formula & symmetry & method & formation energy from the elements [eV/atom] \\
\hline
Al3Ni2CoZr3 & P-62m & PBEsol & -0.63 \\